First-principles data

| formula | space group | case | theory | result |
|---|---|---|---|---|
| NaNbS2 | P63/mmc | Mg substituting for Na, 1 in 8 | r2SCAN meta-GGA | lattice parameter along the a axis 3.408 Å; lattice parameter c 14.02 Å; average distance from the impurity site to the 6 nearest atoms 2.704 Å; change in average atomic volume -0.937 % |
| Cd$_2$Zn$_2$SSe$_3$ | Pm, monoclinic | - | r2SCAN meta-GGA | lattice parameter along the a axis 6.789 Å; unit cell dimension b 4.114 Å; lattice parameter c 7.130 Å |
| W$_2$SSe$_3$ | P$\bar{3}$m1, trigonal | - | rev-vdW-DF2 | lattice parameter along the a axis 3.268 Å; lattice parameter c 25.85 Å |
| Hg$_5$STe$_4$ | R3m, rhombohedral | - | DFT (PBE) | lattice parameter along the a axis 4.621 Å; lattice parameter c 56.52 Å |